Simulation summary

[MACE-MPA-0+D3(BJ) (machine-learned potential)] tetragonal SrTiO3 in I4/mcm, -1% biaxial strain in the (001) plane: ΔE vs. the undeformed cell = 2.376 meV atom⁻¹, average in-plane stress (tensile positive) = -3.200 GPa